First-principles data

gas-phase dissociation AlMe2(O2CH) → AlMe(O2CH) + CH3; ωB97M-V//ωB97X-D3(BJ) (remark: not checked against measurements); bond dissociation energy at 0 K: 3.82 eV
Li atom inserted into amorphous MgSiO<sub>3</sub>, Fermi level at mid-gap; r²SCAN+rVV10 on r²SCAN geometries (remark: not checked against measurements; a learned potential made the glass); most stable charge state: 1 e
Sc-substituted AlN in the zinc blende structure, with a Sc cation site fraction of 37.5%, stress-free, one quasi-random Al30Sc18N48 cell; LDA; lattice constant a: 4.515 Å
dissociation of adsorbed SiCl<sub>3</sub>CH<sub>2</sub>CHCH<sub>2</sub> into adsorbed SiCl<sub>2</sub>CH<sub>2</sub>CHCH<sub>2</sub> and an adsorbed Cl atom on Ni-terminated δ-Ni<sub>2</sub>Si(100) (axes b < a < c); RPBE//rev-vdW-DF2 (remark: not checked against measurements); reaction energy (each species adsorbed separately): -0.92 eV
non-polar orthorhombic (Pbcn) HfO2 with Fe on 18.8% of the cation sites and compensating vacancies on 4.69% of the O sites, stress-free, one quasi-random Hf26Fe6O61 cell; r²SCAN+rVV10; effective coordination number of Fe: 4.8; mean bond length of Fe: 1.958 Å; effective coordination number of Hf: 5.7; mean bond length of Hf: 2.073 Å; effective coordination number of O: 2.9; mean bond length of O: 2.051 Å
amorphous InGaZnO4 of low density (5.24 g/cm³), O atom (bonded to 1 In and 3 Zn; 2.96 Å from the defect) at an O vacancy holding one H (charge +1; as H on metal; the missing O was bonded to 1 Ga and 2 Zn; nearest metals Ga at 1.9 Å, Zn at 2.1 Å, Zn at 2.2 Å, Zn at 3.0 Å and Ga at 3.0 Å); HSE06 on r²SCAN geometries (remark: such values missed their lab check; a learned potential made the glass; includes a lasting rearrangement of the glass); quadrupole coupling C_Q of ¹⁷O: 1.95 MHz
amorphous SiC:H with a hydrogen content of 42 at.% (simulation cell Si<sub>40</sub>C<sub>44</sub>H<sub>60</sub>), one N2 molecule, at one cell's bottleneck, centred 1.39 Å from the nearest atom of the undisturbed glass, closest contact N to H 2.11 Å; transition-state theory on r²SCAN+rVV10 (remark: not checked against measurements; the glass is a bond-switching model; uncertain by an order of magnitude or more; a real film may be far more permeable); log10 of the permeability in mol/(m s Pa) (that cell's, dilute gas, 25 °C): -34.3; log10 of the permeability in mol/(m s Pa) (that cell's, dilute gas, 200 °C): -27.2; log10 of the permeability in mol/(m s Pa) (that cell's, dilute gas, 400 °C): -23.5
cubic (zinc blende) AlN with 18.8 cation% substitutional Ca and compensating N vacancies (6.25% of N sites), stress-free, one quasi-random Al39Ca9N45 cell; PBEsol (remark: not checked against measurements); energy relative to the wurtzite phase: 140.5 meV per formula unit
atomic Cl on the hydroxylated monoclinic HfO<sub>2</sub>(001) surface carrying 7.6 bridging OH groups per nm², coverage 0.95 per nm²; rev-vdW-DF2//r²SCAN+rVV10 (remark: not checked against measurements); adsorption energy (negative if bound): -1.36 eV; adsorption energy (against half a free Cl2 molecule): 0.06 eV
initially bare monoclinic ZrO2(-111), after replacing 0.8 O per nm² by 2 F each, reaction O(surface) + 2 HF(g) → 2 F(surface) + H2O(g), 1.33 nm² cell; HSE06//r²SCAN+rVV10 (remark: not checked against measurements); mean reaction energy (from zero up to this coverage): -2.28 eV
aqueous-phase rupture of the Ga–N linkage in Ga(OH)<sub>2</sub>(H<sub>2</sub>O)-NHGa(OH)<sub>2</sub>(H<sub>2</sub>O), a cluster mimicking GaN, by HF<sub>2</sub>⁻ in the presence of NH<sub>4</sub>⁺, 3 further explicit waters, etchant at 1 mol/L, its parts already together, a path on which the metal first binds the new group; LC-ωPBE-D3(BJ)/SMD//B3LYP-D4 (remark: this method missed its lab check; includes the metal's uptake of water; the metal may hold too few waters; forms with a further bridge, which can be much lower, were left out); Gibbs energy of the product complex relative to the separated reactants (25 °C): -38.9 kJ/mol
gaseous AsBr; PBE0-D3(BJ); As-Br distance (centre to ligand): 2.292 Å; intrinsic atomic orbital charge on the central As: 0.15 e; Bader charge on the central As: 0.37 e
N_O at the 180° domain wall on (110) in polar orthorhombic Hf<sub>0.5</sub>Zr<sub>0.5</sub>O<sub>2</sub> (space group Pca2_1), with the tetragonal pattern reversed and the polar layers in register, cations ordered in planes that alternate along c, charge -1, defect at (0.25, 0.75, 0.25) of the non-polar parent's cell, 3-fold O site, one defect per 74 Å² of wall; LDA on r²SCAN+rVV10 geometries (remark: not checked against measurements; uncorrected for its images' field, which can attract the wall); binding energy to the wall (positive if they attract): -0.005 eV; size of its energy difference between the two domains: 0.000 eV
substitutional Zn on one Si site 3.2 Å below the Si-terminated Mo<sub>3</sub>Si(110) surface; rev-vdW-DF2; height of Zn above the clean surface's top atoms: -3.23 Å; displacement of Zn from the lattice site: 0.01 Å; distance from Zn to the nearest Mo: 2.66 Å; Bader charge of Zn: -0.22 e; largest displacement of a host atom: 0.03 Å
dissociation of SiHN(CH<sub>3</sub>)<sub>2</sub>* into SiN(CH<sub>3</sub>)<sub>2</sub>* and H* on Si-terminated hexagonal MoSi<sub>2</sub>(10-11); optB88-vdW//rev-vdW-DF2 (remark: the same calculation in rev-vdW-DF2 missed its lab check); activation barrier from the adsorbed reactant: 0.91 eV
molybdenum [Im-3m], O at a vacancy trap site, O next to 5 Mo; PBEsol on rescaled r²SCAN geometries (remark: not checked against measurements); binding energy of interstitial O to the vacancy (positive if they attract, without zero-point energy): 2.71 eV; binding energy of interstitial O to the vacancy (positive if they attract, with zero-point energy from r2SCAN): 2.69 eV
otherwise H-terminated Si(001)-(2×1) with rebonded SB steps, reaction AsH2C(CH3)3(g) → AsHC(CH3)3* + H* (dissociative adsorption) at the two atoms of the upper terrace's last dimer (bare Si and bare Si), 4.73 nm² cell; HSE06-D3(BJ)//r²SCAN+rVV10 (remark: r2SCAN+rVV10 missed its lab check on barriers); activation barrier (from the adsorbed state): 0.54 eV; transition-state energy (relative to the separated reactants): -0.86 eV; reverse barrier: 1.85 eV
Lu-doped polar orthorhombic HfO<sub>2</sub> (Pca2₁) with Lu on 6.25% of cation sites and charge-compensating vacancies on 1.56% of O sites, (001) film at 0% biaxial strain, one quasi-random Hf30Lu2O63 cell; r²SCAN+rVV10; volume per cation site: 33.37 Å³; mean polar displacement of the anions from their fluorite sites: 0.273 Å; mean in-plane stress (positive if tensile): 0.0 GPa
Pca2₁ ZrO<sub>2</sub> with 6.25% Ce on the cation sites, stress-free, one quasi-random Zr30Ce2O64 cell; LDA (remark: not checked against measurements); Hill bulk modulus: 223 GPa; Hill shear modulus: 105 GPa
Nb(110) with a terrace Br coverage of 0.8 nm⁻², etch step *NbBr4 + *Br → NbBr5(g) (the Nb is an adatom, and takes Br from the terrace), 1.23 nm² cell; r²SCAN+rVV10 (remark: not checked against measurements; its electronic state is in doubt); reaction energy (to the adsorbed product in its lowest form found): 0.94 eV; desorption energy of the gaseous product (from its lowest adsorbed form found): 7.67 eV
the transition state in the aqueous cleavage of the As-O bond of As(OH)2-OAs(OH)2 (a cluster model of the native oxide of a III-V compound of As) by H3PO4, 3 further explicit waters, etchant at 1 mol/L, direct path with no adduct; at this point: As-O forms and As-O breaks; ωB97M-V/SMD//B3LYP-D4; As-O Wiberg bond order (bond to the leaving group): 0.39; intrinsic atomic orbital charge on the central As: 1.38 e; intrinsic atomic orbital charge on the leaving O: -0.77 e; As-O Wiberg bond order (forming bond): 0.26
O<sub>2</sub>_i molecule in a-In-Ga-Zn-O at an In:Ga:Zn atomic ratio of 5:1:3, charge -1, as a superoxide ion, with O bonded to In at 2.46 Å, and O bonded to Zn at 2.09 Å, Zn at 2.16 Å; r2SCAN (remark: a learned potential made the glass); O-O bond length: 1.333 Å; highest harmonic wavenumber of the defect's atoms, with the host held: 1131 cm-1; mean Bader charge of that O: -0.42 e
bare TiN(100), Cl atom (bonded to Si, and to Ti of the surface; Cl-Si 2.39 Å, Cl-surface Ti 2.50 Å; one of 2 alike) of intact adsorbed Si(nPr)Cl3, coverage 0.86 per nm²; r²SCAN ΔSCF on r²SCAN+rVV10 geometries (remark: its lab check passed, but had no case like this; at best metastable, as a reacted form is lower; a bond of the surface opens); core-level Cl 2p3/2 binding energy (from the Fermi level, calibrated to one measured line): 199.44 eV
cubic Sc2O3 [Ia-3], La on Sc's site, on the 8a site with 6 O neighbours at a mean 2.12 Å; DD-RSH-CAM; distance from the La atom to its nearest neighbour, O (charge +2): 2.25 Å; displacement of the La atom from the lattice site (charge +2): 0.70 Å; distance from the La atom to its nearest neighbour, O (charge +1): 2.33 Å; displacement of the La atom from the lattice site (charge +1): 0.04 Å; distance from the La atom to its nearest neighbour, O (charge 0): 2.34 Å; displacement of the La atom from the lattice site (charge 0): 0.01 Å
the gas-phase reaction SiCl3OH → SiCl2O + HCl; transition-state theory on r²SCAN-D4//ωB97M-V with Lindemann falloff (remark: the same calculation in ωB97M-V missed its lab check on main-group rates; the saddle lies below the separated products); log10 of the rate constant in s⁻¹ (300 °C, in 100 Pa of N2): -9.3
bare Ir(111) slab, O atom (bonded to S, and to Ir of the surface) of intact adsorbed SO2, coverage 0.98 per nm²; RPBE ΔSCF on r²SCAN+rVV10 geometries (remark: not checked against measurements); core-level O 1s binding-energy shift (relative to O bonded to S in gaseous SO2, after adding the adsorbate-free surface's work function): -4.10 eV
m-HfO<sub>2</sub> (-111) slab in vacuum (P21/c, 6 cation layers), bare, doped with 1 La for Hf and 1 F for O per 44 Å² cell, dopants in the second cation layer; one-shot HSE06 on r²SCAN+rVV10 orbitals and geometries (remark: the same calculation in r2SCAN+rVV10 missed its lab check); segregation energy from the film's middle (negative if favorable): -0.211 eV per La
Ni<sub>2</sub>Al<sub>3</sub> [P-3m1], (0001) facet, outer planes as cut: Ni/Al/Al/Ni at depths of 0.0/1.0/2.4/3.5 Å, axes: 4.0 × 4.0 × 4.9 Å; RPBE//rev-vdW-DF2 (remark: not checked against measurements); surface energy (at mid-range chemical potentials): 2.68 J/m²
otherwise passivated Si(110):H surface, reaction CH3* + H* → CH4(g) (recombinative desorption) at two top atoms that surface each other across a trough (Si-CH3 and Ge-H), 1.25 nm² cell; HSE06-D3(BJ)//r²SCAN+rVV10 (remark: its k-points omit Γ, so the gap may be too wide); lowest unoccupied level of the slab (after the step, with any gaseous product gone, relative to vacuum): -3.82 eV
alpha-quartz SiO2 [P3221], C on O's site next to Sn on Si's site, charge +1, spin 1/2, about C1 symmetry, nucleus: C with 2 O at 1.36 to 1.42 Å and 1 Si at 1.97 Å, part of the defect and with the most spin; HSE06 (remark: this charge is never the stable one); principal ¹³C hyperfine value (smallest in size): 118 MHz; principal ¹³C hyperfine value (middle in size): 119 MHz; principal ¹³C hyperfine value (largest in size): 351 MHz; core-polarization part of the isotropic ¹³C hyperfine coupling: -88.2 MHz
Al(CH<sub>3</sub>)F* → Al(CH<sub>3</sub>)* + F* on the Al-terminated RuAl(100) surface; harmonic transition-state theory on rev-vdW-DF2 (remark: this method missed its lab check on barriers); log10 of the forward rate constant in s⁻¹ (200 °C): 3.8; log10 of the forward rate constant in s⁻¹ (300 °C): 5.3; log10 of the forward rate constant in s⁻¹ (400 °C): 6.4; log10 of the backward rate constant in s⁻¹ (300 °C, per site at unit coverages): 10.7
TaCl<sub>3</sub>(NSi<sub>2</sub>H<sub>6</sub>)⁺ formation from gas-phase TaCl<sub>4</sub>(NSi<sub>2</sub>H<sub>6</sub>) (e⁻ + TaCl<sub>4</sub>(NSi<sub>2</sub>H<sub>6</sub>) → TaCl<sub>3</sub>(NSi<sub>2</sub>H<sub>6</sub>)⁺ + Cl + 2e⁻); B2GP-PLYP-D3(BJ)//ωB97X-D3(BJ) (remark: not checked against measurements); thermochemical threshold energy at 0 K: 10.26 eV